Q: What does HSE06 give for V$_2$OF$_5$ in P1, #1?
A: The calculated E$_g$ is 2.90 eV.

Q: What does r2SCAN+U give for K3UO4 in P2/c?
A: The convex hull distance ΔE$_{hull}$ is 0.0 meV/atom and the crystal density is 4.85 g/cc.

Q: What does r2SCAN+rVV10 give for Y$_8$Ge$_3$AsTe$_3$ in R$\bar{3}$m, #166?
A: The worst-axis ρ$_{0λ}$ is 57.3 ×10⁻¹⁶ Ω m².

Q: What does r2SCAN+rVV10 shifted to the HSE06 gap give for EuBaI$_2$Br$_2$ in P2/c, #13?
A: The refractive index (589 nm, 40° from c) is 1.83, the b-axis refractive index at 589 nm is 1.85 and the refractive index at 589 nm for light polarized at 47° to a is 1.87.

Q: What does HSE06 give for MnCuRbS$_3$ in P2$_1$/m, #11?
A: The calculated E$_g$ is 0.00 eV.

Q: What does r2SCAN give for SnCo$_5$Mg$_2$B$_2$ in P4/mbm, #127?
A: The unscreened plasma frequency is 2.06 eV, the root mean square (RMS) electron velocity on the Fermi surface is 2.56 ×10⁵ m/s, the product of resistivity and mean free path is 33.5 ×10⁻¹⁶ Ω m², the minimum plasma energy ħω_p is 1.57 eV, the max. plasma freq. is 2.79 eV and the product of resistivity and electron mean free path along the most favourable axis is 19.1 ×10⁻¹⁶ Ω m².

Q: What does r2SCAN give for Ir$_2$FeMo in I4/mmm, #139?
A: The ħω_p (intraband, unscreened) is 6.04 eV, the lowest bare plasma energy over all polarisations is 5.88 eV, the total solar absorptance of an opaque surface is 37 %, the luminous transmittance of a 10 nm thick film is 11 %, the spectral extent of optical hyperbolicity is 0.00 eV and the average interband ε₂ between 800 and 2500 nm is 35.

Task: estimate the r2SCAN result for AlCu$_2$Y$_6$ in Immm, #71.
Answer: reflectance at 450 nm 49 %, reflectance at 550 nm 51 %, reflectance at 633 nm 57 % and reflectance at 650 nm 58 %